First-principles data

According to r²SCAN, monoclinic VPd6Pt3 (Pm, #6) has a ρ of 14.29 g/cm3, a cohesive energy of 4.85 eV per atom and a total density of states (TDOS) at EF of 1.113 per eV per atom. According to r²SCAN, LaPaF8 (P422) has a ρ of 5.98 g/cm3, a formation energy with respect to competing phases of -37 meV atom⁻¹ and a cohesive energy of 5.96 eV per atom. According to r²SCAN, trigonal Co4Zn3Ge3 (P-3m1, #164) has a ρ of 8.14 g/cm3, a formation energy with respect to competing phases of 76 meV atom⁻¹, a cohesive energy of 3.51 eV per atom and a total density of states (TDOS) at EF of 0.58 per eV per atom. At the GGA-PBE level, cubic Pt2BeZn (Fm-3m, #225) shows a ρ of 14.60 g/cm3, a formation energy with respect to competing phases of 121 meV atom⁻¹, a cohesive energy of 4.51 eV per atom and a total density of states (TDOS) at EF of 0.55 per eV per atom. According to r²SCAN, orthorhombic CsAu2Sn (Cmcm, #63) has a ρ of 7.49 g/cm3, a formation energy with respect to competing phases of 112 meV atom⁻¹, a cohesive energy of 2.96 eV per atom and a total density of states (TDOS) at EF of 0.31 per eV per atom. When Li3N (hexagonal, P6/mmm) is measured, the density is 1.2954 g/cm³. According to r²SCAN+rVV10, beta-Li3N (P63/mmc) (no spin) has a ρ of 1.73 g/cm3 and a cohesive energy of 2.88 eV per atom. According to r²SCAN, rhombohedral LaErAl4 (R-3m, #166) has a ρ of 5.47 g/cm3, a formation energy with respect to competing phases of 10 meV atom⁻¹ and a total density of states (TDOS) at EF of 0.62 per eV per atom. According to r²SCAN, rhombohedral InAlO3 (R3m, #160) has a ρ of 5.80 g/cm3, a formation energy with respect to competing phases of 44 meV atom⁻¹ and a cohesive energy of 5.44 eV per atom. According to r²SCAN, tetragonal MgCo2Ge2 (I4/mmm, #139) has a ρ of 6.49 g/cm3, a formation energy with respect to competing phases of 84 meV atom⁻¹, a cohesive energy of 3.87 eV per atom and a total density of states (TDOS) at EF of 0.38 per eV per atom. At the r²SCAN+rVV10 level, orthorhombic InAlS3 (Pnma, #62) shows a ρ of 3.46 g/cm3 and a cohesive energy of 4.13 eV per atom. At the r²SCAN+rVV10 level, tetragonal ThCu2Ge2 (I4/mmm, #139) shows a ρ of 9.66 g/cm3, a formation energy with respect to competing phases of -82 meV atom⁻¹, a cohesive energy of 5.10 eV per atom and a total density of states (TDOS) at EF of 0.30 per eV per atom. According to r²SCAN, hexagonal BaAlSi (P-6m2, #187) has a ρ of 3.82 g/cm3, a formation energy with respect to competing phases of -30 meV atom⁻¹, a cohesive energy of 3.90 eV per atom and a total density of states (TDOS) at EF of 0.46 per eV per atom. According to GGA-PBEsol, trigonal CsLiWO4 (P31c, #159) has a ρ of 4.77 g/cm3. In the lab, NbSn2 (Fddd) shows a density of 8.08 g/cm³. At the r²SCAN+rVV10 level, orthorhombic NbSn2 (Fddd, #70) shows a ρ of 8.21 g/cm3, a formation energy with respect to competing phases of -24 meV atom⁻¹, a cohesive energy of 4.73 eV per atom and a total density of states (TDOS) at EF of 0.53 per eV per atom. At the r²SCAN+rVV10 level, tetragonal Lu2HfO4I2 (I4/mmm, #139) shows a ρ of 8.54 g/cm3, a formation energy with respect to competing phases of 68 meV atom⁻¹ and a cohesive energy of 6.52 eV per atom. In experiments on AuSn2 (ε, orthorhombic, Pbca), the density is 10.07 g/cm³. According to r²SCAN+rVV10, AuSn2 (P63mc) has a ρ of 9.74 g/cm3, a formation energy with respect to competing phases of 65 meV atom⁻¹, a cohesive energy of 3.62 eV per atom and a total density of states (TDOS) at EF of 0.47 per eV per atom. According to r²SCAN+rVV10, chalcopyrite CuBS2 has a ρ of 4.12 g/cm3, a formation energy with respect to competing phases of -23 meV atom⁻¹ and a cohesive energy of 4.61 eV per atom. At the r²SCAN level, tetragonal Ti2MoPb2 (P4/mmm, #123) shows a ρ of 9.40 g/cm3, a formation energy with respect to competing phases of 42 meV atom⁻¹, a cohesive energy of 4.20 eV per atom and a total density of states (TDOS) at EF of 0.60 per eV per atom. At the r²SCAN level, B2 PrMg shows a ρ of 4.55 g/cm3, a formation energy with respect to competing phases of -17 meV atom⁻¹ and a total density of states (TDOS) at EF of 1.04 per eV per atom. At the r²SCAN level, Pt2InSn2 (P63/mmc) shows a ρ of 11.47 g/cm3, a formation energy with respect to competing phases of 28 meV atom⁻¹, a cohesive energy of 4.61 eV per atom and a total density of states (TDOS) at EF of 0.34 per eV per atom. As measured, BaPt5 (P6/mmm) has a density of 16.21 g/cm³ (CaCu5 type, X-ray density, X-ray powder diffraction). According to r²SCAN, hexagonal BaPt5 (P6/mmm, #191) has a ρ of 15.90 g/cm3, a formation energy with respect to competing phases of -90 meV atom⁻¹, a cohesive energy of 5.64 eV per atom and a total density of states (TDOS) at EF of 0.50 per eV per atom. At the r²SCAN level, orthorhombic SnIF (Pnma, #62) shows a ρ of 5.06 g/cm3, a formation energy with respect to competing phases of 30 meV atom⁻¹ and a cohesive energy of 3.24 eV per atom. At the r²SCAN level, Pt2Mo-type MoNi2 (Immm, #71) shows a ρ of 9.83 g/cm3, a formation energy with respect to competing phases of 6 meV atom⁻¹, a cohesive energy of 5.02 eV per atom and a total density of states (TDOS) at EF of 0.69 per eV per atom. According to r²SCAN, cubic ThPd3 (Pm-3m, #221) has a ρ of 12.36 g/cm3, a formation energy with respect to competing phases of 42 meV atom⁻¹, a cohesive energy of 5.46 eV per atom and a total density of states (TDOS) at EF of 0.39 per eV per atom.